First-principles data

Task: estimate the r2SCAN+U result for rhombohedral Ni5Mg3O8 (R-3m) (at 600 K).
Answer: cubic anharmonic force as a percentage of the harmonic force at classical thermal displacements 22 and % of heat-carrying phonon scattering from 4ph processes 9

Q: What does r2SCAN+rVV10 give for orthorhombic AlGaP2S8 (P222) (remark: without LO-TO splitting)?
A: The highest Γ-point phonon frequency is 595 cm^-1.

Task: estimate the DFT (r2SCAN) result for rhombohedral CrKSe2 (R-3m).
Answer: average second-order on-site IFC of K atoms 39 N/m, average second-order on-site IFC of Cr atoms 147 N/m and average second-order on-site IFC of Se atoms 108 N/m

Q: What does r2SCAN+rVV10 give for BiSb3Te6 (R-3m) (remark: without LO-TO splitting)?
A: The highest Γ-point phonon frequency is 167 cm^-1.

Task: estimate the HSE06 with spin–orbit coupling result for conduction-band electrons in zircon-type YPO4.
Answer: peak τ-scaled power factor σS²/τ at 300 K 20 ×10¹⁰ W/(m K² s), peak τ-scaled power factor σS²/τ at 600 K 45 ×10¹⁰ W/(m K² s) and peak τ-scaled power factor σS²/τ at 900 K 61 ×10¹⁰ W/(m K² s)

Q: What does DFT (r2SCAN) give for rhombohedral TiBi3Ag3S8 (R-3m) (remark: has imaginary modes)?
A: The largest imaginary phonon frequency is -57 cm^-1 and the max. phonon frequency is 286 cm^-1.

Q: What does r2SCAN+U give for tetragonal VZnMg6O8 (P4/mmm) (at 600 K)?
A: The phonon frequency below which 50% of the heat is carried is 77 cm^-1 and the phonon frequency below which 90% of the heat is carried is 313 cm^-1.

Q: What does DFT (r2SCAN) give for tetragonal Ca4Al6O16S (I-4)?
A: The ΔE_hull is 18 meV per atom, the cohesive energy (E_coh) is 6.00 eV/atom and the density ρ is 2.55 g/cm³.
Experimentally, Ca4Al6O16S (ye'elimite, I4132) has a density of 2.61 g/cm³ (measured specific gravity).